We ran r²SCAN on Rb2NaPuOF5 in I4mm, No. 107 and found that its magnetization M is 0.40 μB/atom.

When K4OF2 in Pbam, No. 55 is calculated with r²SCAN, the average volume per atom is 20.6 Å³ per atom.

We ran r2SCAN+rVV10 shifted to the HSE06 gap on the potassium copper arsenide K5CuAs2 in R-3m, No. 166 and found that its zero-frequency electronic refractive index is 2.42, its ion-clamped dielectric constant is 5.86, its real refractive index (589 nm) is 2.92, its optical birefringence (λ → ∞) is 0.382, its birefringence at 589 nm is 0.748 and its direct absorption onset at α = 1 μm⁻¹ is 2.14 eV.

When C28H40O2 in P-1, No. 2 is calculated with r2SCAN+rVV10, the density-of-states mass of conduction electrons is 8.2 m0, the effective DOS Nc (T = 300 K) is 5.9e+20 per cm³, the E_CB2 − E_CB1 is 2.49 eV, the hole effective mass mh* is 16 m0, the mdh* is 12 m0 and the Nv at 300 K is 1.1e+21 per cm³.

We ran r²SCAN on SrNb(PO4)2 in C2/m, No. 12 and found that its niobium 4d occupation number per atom is 2.8, its occupied Nb 4d band center relative to the valence band maximum is -5.10 eV, its phosphorus 3p occupation number per atom is 1.0, its occupied P 3p band center relative to the valence band maximum is -7.84 eV, its oxygen 2p occupation number per atom is 5.0 and its occupied O 2p band center relative to the valence band maximum is -5.63 eV.

When MnNi2Cu in P4/mmm is calculated with r²SCAN, the average volume per atom is 11.6 Å³ per atom.

When the yttrium copper sulfide Y4CuS2 in Cmcm, No. 63 is calculated with r²SCAN, the ħω_p is 2.10 eV, the RMS Fermi velocity is 2.94 ×10⁵ m/s, the ρλ is 35.6 ×10⁻¹⁶ Ω m², the minimum plasma energy ħω_p is 1.60 eV, the largest principal plasma frequency is 2.82 eV and the ρ × λ (best axis) is 22.0 ×10⁻¹⁶ Ω m².

We ran r²SCAN on Li2InNpO6 in R3 and found that its principal component of the electric field gradient at the indium site is -0.157 ×10²¹ V/m², its indium electric field gradient (EFG) asymmetry parameter is 0.00, its In NQCC (absolute value) is 2.94 MHz, its highest nuclear quadrupole resonance frequency of indium is 0.489 MHz, its principal component of the electric field gradient at the neptunium site is -5.68 ×10²¹ V/m² and its neptunium electric field gradient (EFG) asymmetry parameter is 0.00.

We ran r²SCAN on the yttrium gallium telluride Y2Ga2Te in R-3m, No. 166 and found that its ε2^inter(0.5 eV) is 15, its ε2^inter(0.75 eV) is 19, its ε2^inter(1 eV) is 13, its ε2^inter(1.25 eV) is 13, its ε2^inter(1.5 eV) is 15 and its ε2^inter(2 eV) is 18.

When ZnTiF6·6H2O in R-3, No. 148 is calculated with r2SCAN+rVV10, the zinc 3d occupation number per atom is 10, the occupied Zn 3d band center relative to the valence band maximum is -2.77 eV, the titanium 3d occupation number per atom is 1.7, the occupied Ti 3d band center relative to the valence band maximum is -4.25 eV, the oxygen 2p occupation number per atom is 5.1 and the occupied O 2p band center relative to the valence band maximum is -3.43 eV.

We ran HSE06 on MnFe(PO4)2 in P21/m, No. 11 and found that its calculated band gap Eg is 2.71 eV.

We ran r²SCAN on the manganese zinc carbide Mn2ZnC in P63/mmc, No. 194 and found that its average volume per atom is 11.4 Å³ per atom.